{"formula": "B20 RuSi", "case": "Co(i)", "xc": "HSE06", "remark": "this charge state isn't settled", "shortest Co–Si bond length, q = -3 [angstrom]": 2.07}
{"formula": "Si", "case": "Co(Si)", "xc": "r2SCAN", "shortest Co–Si bond length, q = +1 [angstrom]": 2.27, "distance of the Co atom from the lattice site, charge +1 [angstrom]": 0.09, "shortest Co–Si bond length, q = 0 [angstrom]": 2.24, "distance of the Co atom from the lattice site, charge 0 [angstrom]": 0.05}
{"formula": "GeSi3", "sg": "P-4m2, tetragonal", "case": "Co(Si), an ordered alloy, on the 1c site with 4 Si neighbours at a mean 2.36 Å", "xc": "DD-RSH-CAM", "shortest Co–Si bond length, q = +1 [angstrom]": 2.46, "distance of the Co atom from the lattice site, charge +1 [angstrom]": 0.02, "shortest Co–Si bond length, q = 0 [angstrom]": 2.42, "distance of the Co atom from the lattice site, charge 0 [angstrom]": 0.01, "shortest Co–Si bond length, q = -1 [angstrom]": 2.40, "distance of the Co atom from the lattice site, charge -1 [angstrom]": 0.01}
{"formula": "β-MoSi2", "sg": "P6_222, hexagonal", "case": "Co(i)", "xc": "DD-RSH-CAM", "shortest Co–Si bond length, q = -1 [angstrom]": 2.00}